Computed values

When Zn2NF [I41/amd] is calculated with SevenNet-l3i5 (machine-learned potential), the volume per atom is 11.5 Å^3/atom.
When Fe8Ir [I4/mmm, no. 139] is calculated with DFT-PBEsol (remark: doubtful), the mean density of states in a window of roughly ±0.2 eV centred on E_F is 1.435 states/eV per atom, the DOS spin polarization near E_F is -1.30 % and the largest local magnetic moment (spin contribution) is 1.313 μB.
When RhC6N6H3 [P-31m, no. 162] is calculated with DFT-HSE06, the computed band gap is 7.10 eV.
We ran DFT-PBEsol on BaBiSe3 [P-1] and found that its formation enthalpy is -0.90 eV atom⁻¹.
We ran DFT-HSE06 on TaK2SBr5 [I4mm, no. 107] and found that its computed smallest direct gap is 2.776 eV.
When Al5ScZr12N6 [P-62m, no. 189] is calculated with PET-OMat-S (machine-learned potential), the volume per atom is 16.8 Å^3/atom.
We ran vdW-DF-C09 on GaAuZn2Se4 [Amm2, no. 38] and found that its formation enthalpy is -0.32 eV atom⁻¹.
We ran PBEsol+D3 on ordered Ba0.5Sr0.5Cl2 [P4/mmm, no. 123] ((110)-plane biaxial strain: +2.4%) and found that its hole conductivity effective mass (directional harmonic mean) is 1.025 m₀, its E(ε) − E(0) is 6.152 meV atom⁻¹ and its mean in-plane stress σ_∥ (positive = tensile) is 1.710 GPa.
We ran DFT-r2SCAN on Sn2Mn2Lu [I4/mmm, no. 139] (remark: not the ground state) and found that its volume per atom is 21.9 Å^3/atom.
We ran r²SCAN+rVV10 on VMoS3Se [Pm, no. 6] and found that its formation enthalpy is -0.89 eV atom⁻¹.
We ran rev-vdW-DF2 on Ge4SeTe3 [Pmc21] (+1.5% biaxial strain in the (001) plane) and found that its E(ε) − E(0) is 3.903 meV atom⁻¹ and its mean in-plane stress σ_∥ (positive = tensile) is 1.538 GPa.
When FeKSe2 [C2/c, no. 15] is calculated with SCAN, the CBM effective mass is 2.62 m₀.